{"compound": "W(110) (clean surface)", "system": "HfI4 adsorbed on a full inhibitor layer of aniline (bound by aniline → C6H6N* + ½ H2; 2.7 per nm²), 1.48 nm² cell", "method": "transition-state theory on r2SCAN+rVV10", "remark": "not checked against measurements; with estimated vibrations", "Arrhenius desorption activation energy of the intact molecule at 250 °C [eV]": 0.98, "lg(A/s⁻¹) for desorption of the undissociated molecule, T = 250 °C": 18.8, "log10(k_des/s⁻¹) for molecular desorption at 150 °C": 7.1, "log10(k_des/s⁻¹) for molecular desorption at 250 °C": 9.4, "log10(k_des/s⁻¹) for molecular desorption at 350 °C": 10.9}
{"compound": "amorphous HfO2 with 6.7 OH/nm² after Ru(chd)(CO)3 → Ru(chd)(CO)2* + CO", "system": "H2 adsorbed, 1.19 nm² cell", "method": "transition-state theory on HSE06-D3(BJ)//r2SCAN+rVV10", "remark": "not checked against measurements; one patch of a glass that a learned potential made", "Arrhenius desorption activation energy of the intact molecule at 250 °C [eV]": 0.03, "log10(k_des/s⁻¹) for molecular desorption at 150 °C": 12.7, "log10(k_des/s⁻¹) for molecular desorption at 250 °C": 12.8, "log10(k_des/s⁻¹) for molecular desorption at 350 °C": 12.8, "log10(k_des/s⁻¹) for molecular desorption at 450 °C": 12.8}
{"compound": "pristine (100) surface of TiN", "system": "WOCl4 adsorbed on a full inhibitor layer of aniline (bound by aniline → C6H6N* + ½ H2; 4.5 per nm²), 1.78 nm² cell", "method": "transition-state theory on rev-vdW-DF2//r2SCAN+rVV10", "remark": "not checked against measurements; the adsorbed precursor is ionized, so this holds only at about one per cell; with estimated vibrations", "Arrhenius desorption activation energy of the intact molecule at 400 °C [eV]": 0.64, "log10(k_des/s⁻¹) for molecular desorption at 250 °C": 10.5, "log10(k_des/s⁻¹) for molecular desorption at 400 °C": 11.9, "log10(k_des/s⁻¹) for molecular desorption at 550 °C": 12.8}
{"compound": "a-Ta2O5 (4.7 OH nm⁻²) bearing O-Ru(cymene)(chd·H)* from O-H* + Ru(cymene)(chd) → O-Ru(cymene)(chd·H)*", "system": "H2 adsorbed, 1.27 nm² cell", "method": "transition-state theory on r2SCAN+rVV10", "remark": "not checked against measurements; one patch of a glass that a learned potential made; the slab has a lower form", "Arrhenius desorption activation energy of the intact molecule at 250 °C [eV]": 0.04, "lg(A/s⁻¹) for desorption of the undissociated molecule, T = 250 °C": 13.4, "log10(k_des/s⁻¹) for molecular desorption at 150 °C": 12.9, "log10(k_des/s⁻¹) for molecular desorption at 250 °C": 13.0, "log10(k_des/s⁻¹) for molecular desorption at 350 °C": 13.1, "log10(k_des/s⁻¹) for molecular desorption at 450 °C": 13.1}